Computed values

1. Y2Si2Sb [R-3m, #166]: r²SCAN magnetic moment 0.00 μB per atom